Computed values

Calculations on Nb5C4N (R-3m) (at 2.5 GPa) with SG4 yield a volume of 10.8 Å³/atom.